DFT results

[HSE06] Li2Cu (space group No. 139), with the lattice vectors of Ag2Cu: computed band-gap energy = 0.00 eV